{"compound": "orthorhombic Li-Mg compound Li₂Mg", "space_group": "Cmcm", "system": "(100)-oriented surface, film thickness 4.9 Å", "method": "r2SCAN", "electronic density of states near the Fermi level (within about 0.4 eV) [states/eV per atom]": 0.521}
{"compound": "monoclinic Pt-Ag-Cu-Al compound Pt₂AgCu₄Al₃", "space_group": "Cm", "method": "PBEsol", "remark": "doubtful: it includes the strain energy of another functional's geometry", "enthalpy of formation [eV atom⁻¹]": -0.31}
{"compound": "wurtzite MgTe", "space_group": "P63mc", "system": "(10-10) surface, 8.0 Å film", "method": "PBEsol", "electron affinity χ [eV]": 3.55}
{"compound": "tetragonal Li₄BaN₂ (lithium barium nitride)", "space_group": "I4₁/amd", "method": "PET-OMat-S (machine-learned potential)", "C44 [GPa]": 3.53}
{"compound": "rhombohedral In₂NP", "space_group": "R3m", "system": "neutral P vacancy, 28-atom host supercell", "method": "r2SCAN", "mean radial displacement of the defect's first coordination shell (positive outward) [Å]": -0.186, "largest displacement magnitude among host-lattice atoms [Å]": 0.390}
{"compound": "monoclinic CdAl₂SnSb₄ (cadmium aluminum tin antimonide)", "space_group": "Cm", "system": "(010)-oriented surface, film thickness 6.7 Å", "method": "PBEsol", "⟨dNN⟩ [Å]": 2.698, "vertical distance between the film's topmost and bottommost nuclei [Å]": 5.327, "minimum atomic pair distance r_min [Å]": 2.649}
{"compound": "orthorhombic In₃P₂Sb", "space_group": "C222", "method": "PET-OMAD-S+D3(BJ) (machine-learned potential)", "Voigt–Reuss–Hill shear modulus [GPa]": 25.89, "VRH Young's modulus [GPa]": 67.91, "ν_VRH": 0.311, "empirical Vickers hardness estimate [GPa]": 3.909}
{"compound": "hexagonal WN", "space_group": "P6̄m2", "system": "(112̄0)-oriented surface, film thickness 7.2 Å", "method": "PBE", "⟨dNN⟩ [Å]": 2.139, "vertical distance between the film's topmost and bottommost nuclei [Å]": 5.595, "minimum atomic pair distance r_min [Å]": 2.100}
{"compound": "WZ InAs", "system": "(101̄0)-oriented surface, film thickness 14.9 Å", "method": "PBEsol", "surface energy per unit area [J m-2]": 0.47, "experiment": "InAs (F-43m): surface energy = 0.43 J/m² (single crystal, (110) face, indentation)"}
{"compound": "monoclinic SnSi₅Ge₆", "space_group": "Pm", "system": "neutral Si vacancy (site 5 of 5), 24-atom host supercell", "method": "PBE", "mean radial displacement of the defect's first coordination shell (positive outward) [Å]": -0.099, "largest displacement magnitude among host-lattice atoms [Å]": 0.360}
{"compound": "Ti5Si3", "space_group": "P63/mcm", "method": "PW91", "electronic density of states near the Fermi level (within about 0.4 eV) [states/eV per atom]": 0.718}
{"compound": "trigonal PdNiSeTe", "space_group": "P3m1", "system": "(112̄0)-oriented surface, film thickness 5.9 Å", "method": "PET-OMat-S (machine-learned potential)", "surface energy per unit area [J m-2]": 0.43}
{"compound": "monoclinic SnGeSb₂Te₅", "space_group": "Cm", "method": "r2SCAN", "minimum atomic pair distance r_min [Å]": 2.760}
{"compound": "GaAlN2", "space_group": "P3m1", "system": "(11-20) surface, 7.9 Å film", "method": "PBE", "remark": "doubtful: it includes the strain energy of another functional's geometry", "surface energy per unit area [J m-2]": 2.02}
{"compound": "tetragonal Be₂GeSiAs₄", "space_group": "I4̄", "system": "Te on the As site, substituted fraction x = 1/16", "method": "r2SCAN", "a [Å]": 5.416, "c-axis lattice parameter [Å]": 10.78, "average of the 4 shortest interatomic distances from the doping site [Å]": 2.539, "volume change per atom [%]": 1.934}
{"compound": "trigonal Mo₄Se₇Te", "space_group": "P3m1", "system": "neutral Se vacancy (site 5 of 7), vs. pure elements, 36 atoms/cell", "method": "PBE+D3(BJ)", "energy of formation [eV]": 3.08}
{"compound": "Mg2CdZnO4", "space_group": "P3m1", "system": "(11-20) surface, 5.0 Å film", "method": "HSE06", "calculated lowest direct band-gap energy E_dir [eV]": 3.287}
{"compound": "C", "system": "substitutional As atom in a sheet, substituted fraction x = 1/54", "method": "PET-OMAD-S+D3(BJ) (machine-learned potential)", "energy of substitution [eV]": 4.13}
{"compound": "Sn4GeS5Se5", "space_group": "P3m1", "method": "r2SCAN", "calculated widest gap in the density of states around EF [eV]": 0.333, "calculated gap between the highest occupied and lowest unoccupied levels [eV]": 0.333}
{"compound": "BiScSeTe₂", "system": "nanosheet", "method": "PBE", "ionisation energy [eV]": 5.32}
{"compound": "cubic Ag", "space_group": "Fm3̄m", "system": "(110)-oriented surface, film thickness 7.1 Å", "method": "PBE", "remark": "doubtful: it includes the strain energy of another functional's geometry", "surface energy per unit area [J m-2]": 0.82, "experiment": "Ag (Fm-3m): mean surface energy = 1.14 J/m² (crystal-vapor)"}
{"compound": "beta-Y2Si2O7", "space_group": "C2/m", "system": "Bi substituting for Si, 1 in 6", "method": "PBE", "net spin magnetisation per cell [μ_B]": 1, "largest local magnetic moment (spin contribution) [μ_B]": 0.214}
{"compound": "Rb4PCl", "space_group": "Pmn21", "system": "(100) surface, 10.7 Å film", "method": "PBEsol", "ionisation energy [eV]": 1.99}
{"compound": "monoclinic YScIn₂N₄ (yttrium scandium indium nitride)", "space_group": "Cm", "system": "(010)-oriented surface, film thickness 6.6 Å", "method": "PBEsol", "surface energy per unit area [J m-2]": 1.97}
{"compound": "KBiS2", "system": "(11-20) film, about 10 Å thick, with Ag for the outermost K", "method": "r2SCAN", "electron affinity χ [eV]": 4.41}
{"compound": "TaNbC2", "space_group": "P-3m1", "system": "(10-10) surface, 8.1 Å film", "method": "PBEsol", "electron work function [eV]": 4.66}
{"compound": "MnP-type NiSi", "space_group": "Pnma", "system": "(001)-oriented surface, film thickness 11.0 Å", "method": "PET-OMAD-S (machine-learned potential)", "surface energy per unit area [J m-2]": 1.98}
{"compound": "SnO2", "space_group": "P3221", "system": "neutral O vacancy, 27-atom cell", "method": "PBEsol", "calculated widest gap in the density of states around EF [eV]": 1.938, "calculated gap between the highest occupied and lowest unoccupied levels [eV]": 1.938, "experiment": "SnO2 (P42/mnm): band gap = 3.7 eV (n-type)"}
{"compound": "tetragonal PdNiGe (palladium nickel germanide)", "space_group": "P4/nmm", "method": "PBE", "a [Å]": 3.641, "c-axis lattice parameter [Å]": 6.297, "density ρ [g/cm³]": 9.459, "⟨dNN⟩ [Å]": 2.420, "minimum atomic pair distance r_min [Å]": 2.387, "experiment": "a = 3.595, c = 6.272 Å (PbFCl type, X-ray diffraction), density = 9.74 g/cm³ (PbFCl type, X-ray density, X-ray diffraction)"}
{"compound": "HfZrGe2O8", "space_group": "I-4", "system": "Si substituting for Ge (site 2 of 2), 1 in 4", "method": "SevenNet-l3i5 (machine-learned potential)", "energy of substitution [eV]": -2.98}
{"compound": "zinc-blende AlAs", "system": "(110)-oriented surface, film thickness 8.1 Å", "method": "HSE06@PBE", "calculated lowest direct band-gap energy E_dir [eV]": 2.415, "experiment": "bulk AlAs (F-43m): smallest direct gap = 3.02 eV"}
{"compound": "rhombohedral InGaAl₂O₆ (indium gallium aluminum oxide)", "space_group": "R32", "method": "AM05", "average electron effective mass [mₑ]": 0.27}